Simulation summary

Fe2TaGe (Fm-3m) was studied in DFT (PBEsol), where its density equals 12.09 g/cm³, its mean distance to the nearest neighbour equals 2.535 Å, its lattice constant a equals 5.854 Å and its mean distance from the Ta site to its 8 nearest neighbours equals 2.535 Å.
Within DFT (r2SCAN), Ge3SiO8 (Cmmm, orthorhombic) is found to have a lattice constant a of 6.144 Å, a lattice constant b of 6.165 Å, a lattice constant c of 5.645 Å, a density of 5.808 g/cm³ and a mean distance to the nearest neighbour of 1.826 Å.
LiO2Cl (Cmcm, orthorhombic) (pressure: 2 GPa) was studied in HSE06+D3, where its lattice constant a equals 5.126 Å, its lattice constant b equals 6.746 Å, its lattice constant c equals 5.925 Å, its density equals 2.412 g/cm³, its mean distance to the nearest neighbour equals 1.649 Å and its shortest distance from O to its first shell of neighbours equals 1.541 Å.
Within HSEsol, CuNiSb2 (P-3m1, trigonal) ((11-20)-plane biaxial strain: -1%) is found to have a theoretical band gap of 0.00 eV.